Simulation summary

an extra Co atom in amorphous Na2Si2O5, charge 0, mean over cells' lowest sites by DFT-r2SCAN (remark: not checked against measurements; a learned potential made the glass) => solution energy (against bulk Co) 2.75 eV, solution energy (against a free Co atom) -1.88 eV
hexagonal hafnium metal (Hf) [P63/mmc], substitutional vanadium by optB86b-vdW on r2SCAN geometries (remark: not checked against measurements) => solution energy (against bulk V) 1.03 eV
added yttrium atom in amorphous silicon oxycarbide with 9% C and no H, q = +1 e, Fermi level in mid-gap, arithmetic mean over the global-minimum sites of the cells by r2SCAN+rVV10 on r2SCAN geometries (remark: not checked against measurements; the glass is a bond-switching model) => solution energy (against bulk Y) -1.77 eV, solution energy (against a free Y atom) -6.11 eV
hexagonal pentatitanium trisilicide (Ti5Si3) [P63/mcm], Mg_Ti center, lowest-energy inequivalent site, rich limits bounded by the elemental phases or spontaneous vacancy formation, competing compounds not considered by RPBE on r2SCAN geometries (remark: not checked against measurements) => solution energy (Ti-rich, Mg from bulk Mg) 1.34 eV, solution energy (Si-rich, Mg from bulk Mg) 0.14 eV
cubic molybdenum (Mo) [Im-3m], Be_Mo center by DFT-r2SCAN (remark: not checked against measurements) => solution energy (against bulk Be) 0.65 eV
Ge atom inserted into amorphous Ni50Zr50, largest-void insertion with ionic relaxation, mean of the per-site values by DFT-r2SCAN (remark: not checked against measurements; a learned potential made the glass) => solution energy (against bulk Ge) -0.96 eV
Ga atom inserted into amorphous TiO2, q = +3 e, Fermi level in mid-gap, arithmetic mean over the global-minimum sites of the cells by HSE06 on r2SCAN geometries (remark: not checked against measurements; a learned potential made the glass) => solution energy (against a free Ga atom) -6.67 eV
trigonal niobium subnitride (Nb2N) [P-31m], Cr_i center by DFT-r2SCAN (remark: not checked against measurements; it pushes an atom of N off its site) => solution energy (against bulk Cr) 5.46 eV
trigonal tantalum heminitride (Ta2N) [P-31m], Sb_N center, lowest-energy inequivalent site, rich limits bounded by the elemental phases or spontaneous vacancy formation, competing compounds not considered by DFT-r2SCAN (remark: not checked against measurements) => solution energy (Ta-rich, Sb from bulk Sb) 6.97 eV, solution energy (N-rich, Sb from bulk Sb) 10.06 eV
NbB2 [P6/mmm], interstitial Ir by PBEsol on r2SCAN geometries (remark: not checked against measurements; it pushes an atom of B off its site) => solution energy (against bulk Ir) 6.69 eV
Ru atom inserted into amorphous Ta50Si20N30, largest-void insertion with ionic relaxation, mean of the per-site values by RPBE on r2SCAN geometries (remark: not checked against measurements; a learned potential made the glass) => solution energy (against bulk Ru) -0.11 eV
cubic platinum dialuminide (PtAl2) [Fm-3m], W_Pt center, chemical potentials bounded by the elemental phases or spontaneous vacancy formation, competing compounds not considered by RPBE on r2SCAN geometries (remark: not checked against measurements) => solution energy (Pt-rich, W from bulk W) 4.78 eV, solution energy (Al-rich, W from bulk W) 2.14 eV
Au atom inserted into amorphous Si2N2O, q = +1 e, Fermi level in mid-gap, arithmetic mean over the global-minimum sites of the cells by DFT-r2SCAN (remark: not checked against measurements; a learned potential made the glass) => solution energy (against bulk Au) 2.69 eV, solution energy (against a free Au atom) -0.74 eV
extra Mo atom in amorphous SiOₓ with x = 1.75, q = +1 e, Fermi level in mid-gap, arithmetic mean over the global-minimum sites of the cells by r2SCAN+rVV10 on r2SCAN geometries (remark: not checked against measurements; the glass is a bond-switching model) => solution energy (against bulk Mo) 4.74 eV, solution energy (against a free Mo atom) -1.25 eV
Mo3Si [Pm-3n], interstitial Ga by optB86b-vdW on r2SCAN geometries (remark: not checked against measurements) => solution energy (against bulk Ga) 5.96 eV
cubic Os-Al compound OsAl [Pm-3m], Br_i center, ground-state configuration, Br adjacent to 2 Al and 4 Os, Br2 gas as the Br reservoir by DFT-r2SCAN (remark: not checked against measurements; the small cell strains the interstitial, raising its energy) => solution energy (without zero-point energy) 8.31 eV, solution energy (with zero-point energy) 8.35 eV
Ga atom inserted into amorphous LaAlO3, q = +2 e, Fermi level in mid-gap, arithmetic mean over the global-minimum sites of the cells by HSE06 on r2SCAN geometries (remark: not checked against measurements; a learned potential made the glass; the glass settled further in some cells) => solution energy (against a free Ga atom) -1.90 eV
orthorhombic iridium monosilicide (IrSi) [Pnma], Ag_Si center by optB86b-vdW on r2SCAN geometries (remark: not checked against measurements) => solution energy (against bulk Ag and bulk Si) 3.37 eV
Nb4N3 [I4/mmm], Ni on Nb's site, the lowest of the inequivalent sites, rich limits set by the pure elements or spontaneous vacancies, ignoring other compounds by RPBE on r2SCAN geometries (remark: not checked against measurements) => solution energy (Nb-rich, Ni from bulk Ni) 2.28 eV, solution energy (N-rich, Ni from bulk Ni) 0.91 eV
hexagonal vanadium aluminium carbide (V2AlC) [P63/mmc], Nb_V center by RPBE on r2SCAN geometries (remark: not checked against measurements) => solution energy (against bulk Nb and bulk V) 0.26 eV
hexagonal vanadium disilicide (VSi2) [P6222], one B atom captured by the V monovacancy, B coordinated by 4 Si and 3 V, vacancy formation energy included, B from B2H6 releasing H2, removed V referenced to elemental V by PBEsol on rescaled r2SCAN geometries (remark: not checked against measurements) => solution energy (without zero-point energy) 4.27 eV, solution energy (with zero-point energy from r2SCAN) 3.96 eV
hexagonal zirconium boride (ZrB2) [P6/mmm], Sb_i center by DFT-r2SCAN (remark: not checked against measurements; may not be converged with the cell's size; it pushes an atom of B off its site) => solution energy (against bulk Sb) 12.76 eV
tetragonal Ti2CN [I41/amd], Au_C center, ordered alloy by DFT-r2SCAN (remark: not checked against measurements) => solution energy (against bulk Au and diamond) 6.11 eV
an extra Ti atom in amorphous AlN, charge +4, Fermi level at mid-gap, mean over cells' lowest sites by HSE06 on r2SCAN geometries (remark: not checked against measurements; a learned potential made the glass) => solution energy (against a free Ti atom) -3.47 eV